First-principles data

r2SCAN with HSE06 band edges predicts that interstitial Au in zinc-blende carborundum (growth conditions chosen to minimise the dopant's formation energy, Au chemical potential 0 eV referenced to the element) (remark: a lower state may be missing; not checked against measurements) has an E$_{form}$ at the VBM (q = -1) of 13.22 eV.

r2SCAN with HSE06 band edges + a hydrogenic model with r2SCAN's band mass predicts that Te on As's site in InAl3As4 in P-43m (an ordered alloy, in the growth that favours it most, with chemical potentials relative to the elements of -0.38 eV for Te and -0.2 eV for As) (remark: not checked against measurements) has an E$_{form}$ at the VBM (q = 0) of 1.65 eV.

r2SCAN with HSE06 band edges predicts that interstitial Pt in ferroelectric lithium metaniobate (growth conditions chosen to minimise the dopant's formation energy, Pt chemical potential 0 eV referenced to the element) (remark: a lower state may be missing; the guest may have taken a host atom's site; not checked against measurements) has an E$_{form}$ at the VBM (q = +2) of -2.08 eV and an E$_{form}$ at the VBM (q = 0) of 4.49 eV.

r2SCAN with HSE06 band edges predicts that Sb on In's site in InAl3P4 in P-43m (an ordered alloy, in the growth that favours it most, with chemical potentials relative to the elements of 0 eV for Sb and -0.76 eV for In) (remark: not checked against measurements) has an E$_{form}$ at the VBM (q = +2) of -0.86 eV, an E$_{form}$ at the VBM (q = +1) of 0.30 eV, an E$_{form}$ at the VBM (q = 0) of 1.96 eV, an E$_{form}$ at the VBM (q = -1) of 4.36 eV and a formation energy for E$_F$ in the middle of the band gap of 1.51 eV.

r2SCAN with HSE06 band edges gives Pb on Al's site in YAl3N4 in Cm (an ordered alloy, on the 2a site with 4 N neighbours at a mean 1.96 Å, in the growth that favours it most, with chemical potentials relative to the elements of 0 eV for Pb and -2.23 eV for Al) (remark: the host itself is unstable; the chemical potentials are unsure; the defect may not keep this charge in a larger cell; not checked against measurements) an E$_{form}$ at the VBM (q = -3) of 12.03 eV.

r2SCAN with HSE06 band edges predicts that Ta on Mg's site in MgZn3Se4 in P-43m (an ordered alloy, in the growth that favours it most, with chemical potentials relative to the elements of -0.07 eV for Ta and -1.49 eV for Mg) (remark: not checked against measurements) has an E$_{form}$ at the VBM (q = +2) of -0.59 eV, an E$_{form}$ at the VBM (q = +1) of 0.51 eV and a formation energy for E$_F$ in the middle of the band gap of 1.83 eV.

r2SCAN with HSE06 band edges predicts that a Nb-on-Zr substitution in polar orthorhombic zirconium(IV) oxide (growth conditions chosen to minimise the dopant's formation energy, chemical potentials of -0.82 eV (Nb) and -3.63 eV (Zr) referenced to the elements) (remark: not checked against measurements) has an E$_{form}$ at the VBM (q = -2) of 10.20 eV, an E$_{form}$ at the VBM (q = -3) of 15.17 eV and an E$_{form}$ at the VBM (q = -4) of 20.26 eV.

r2SCAN with HSE06 band edges predicts that interstitial Ni in rhombohedral yttrium oxide fluoride in R$\bar{3}$m (growth conditions chosen to minimise the dopant's formation energy, Ni chemical potential 0 eV referenced to the element) (remark: a lower state may be missing; not checked against measurements) has an E$_{form}$ at the VBM (q = +2) of -2.64 eV, an E$_{form}$ at the VBM (q = +1) of 0.12 eV, an E$_{form}$ at the VBM (q = 0) of 4.60 eV, an E$_{form}$ at the VBM (q = -1) of 10.44 eV, an E$_{form}$ at the VBM (q = -2) of 16.04 eV and a formation energy for E$_F$ in the middle of the band gap of 3.44 eV.

r2SCAN+rVV10 with HSE06 band edges predicts that a Bi-on-In substitution in zinc-blende indium monoantimonide (growth conditions chosen to minimise the dopant's formation energy, chemical potentials of 0 eV (Bi) and -0.38 eV (In) referenced to the elements) (remark: an unsure finite-size correction; a lower state may be missing; not checked against measurements) has an E$_{form}$ at the VBM (q = +2) of 0.80 eV, an E$_{form}$ at the VBM (q = +1) of 0.73 eV and a formation energy for E$_F$ in the middle of the band gap of 0.92 eV.

r2SCAN with HSE06 band edges predicts that a Nb-on-Zn substitution in MgZn$_7$Se$_8$ (magnesium zinc selenide) in F$\bar{4}$3m (ordered alloy, Wyckoff position 4b coordinated by 4 Se atoms at 2.47 Å on average, in the growth limit that minimizes the defect formation energy, with Nb and Zn chemical potentials of -0.35 and -0.17 eV referenced to the pure elements) (remark: an unsure finite-size correction; not checked against measurements) has an E$_{form}$ at the VBM (q = +3) of -0.42 eV.

r2SCAN with HSE06 band edges gives Nb on Ga's site in luzonite Ga3AlAs4 in P-43m (an ordered alloy, in the growth that favours it most, with chemical potentials relative to the elements of -1.35 eV for Nb and -0.67 eV for Ga) (remark: not checked against measurements) an E$_{form}$ at the VBM (q = +2) of 1.91 eV, an E$_{form}$ at the VBM (q = +1) of 1.93 eV, an E$_{form}$ at the VBM (q = 0) of 2.38 eV, an E$_{form}$ at the VBM (q = -1) of 4.28 eV and a formation energy for E$_F$ in the middle of the band gap of 2.38 eV.

r2SCAN with HSE06 band edges predicts that interstitial Mn in α-aluminium trifluoride (growth conditions chosen to minimise the dopant's formation energy, Mn chemical potential 0 eV referenced to the element) (remark: a lower state may be missing; an unsure finite-size correction; not checked against measurements) has an E$_{form}$ at the VBM (q = +2) of -9.90 eV, an E$_{form}$ at the VBM (q = -3) of 37.01 eV and a formation energy for E$_F$ in the middle of the band gap of 0.61 eV.

r2SCAN with HSE06 band edges gives Re on Si's site in ZrSiO4 in I41/amd (in the growth that favours it most, with chemical potentials relative to the elements of -0.71 eV for Re and -5.08 eV for Si) (remark: not checked against measurements) an E$_{form}$ at the VBM (q = +3) of -4.46 eV, an E$_{form}$ at the VBM (q = +2) of -2.86 eV, an E$_{form}$ at the VBM (q = +1) of -0.40 eV, an E$_{form}$ at the VBM (q = 0) of 3.40 eV, an E$_{form}$ at the VBM (q = -1) of 8.41 eV and an E$_{form}$ at the VBM (q = -2) of 13.97 eV.

HSE gives a Si-on-O substitution in cubic scandium sesquioxide (atoms exchanged with reservoirs of the pure elements) (remark: an unsure finite-size correction; not checked against measurements) an E$_{form}$ at the VBM (q = +6) of -10.63 eV.

r2SCAN+rVV10 with HSE06 band edges gives interstitial K in alpha-diantimony tritelluride (growth conditions chosen to minimise the dopant's formation energy, K chemical potential -2 eV referenced to the element) (remark: an unsure finite-size correction; a lower state may be missing; not converged with the cell's size; not checked against measurements) an E$_{form}$ at the VBM (q = +1) of 1.32 eV and a formation energy for E$_F$ in the middle of the band gap of 1.53 eV.

HSE predicts that an As-on-O substitution in rhombohedral barium metatitanate (atoms exchanged with reservoirs of the pure elements) (remark: not checked against measurements) has an E$_{form}$ at the VBM (q = +3) of 0.36 eV.